Simulation summary

Q: What does r²SCAN ΔSCF on r²SCAN+rVV10 geometries give for an O atom (in Cl3GeH2HfO3; bonded to Ge and Hf) of the adsorbed product of the step Ge-O-H* + HfCl4 → Ge-O-HfCl3* + HCl (earlier: GeCl4 binds at O-H and loses Cl as HCl, then H2O replaces the grafted group's Cl with OH, releasing HCl (three times)) on silanol-terminated SiO$_{2}$ (α-cristobalite, (101) face) with 4.9 single ≡Si–OH sites per nm² (adsorption density 0.61 nm⁻²) (remark: its lab check passed, but had no case like this; the product may have lower forms)?
A: The BE(O 1s) relative to E$_{vac}$ of the surface prior to adsorption (single-line experimental calibration) is 536.97 eV, the O 1s core-level shift with respect to the substrate line is -1.00 eV, the O 1s initial-state shift vs. the substrate line is -0.14 eV and the ΔBE_final(O 1s) vs. substrate peak is -0.86 eV.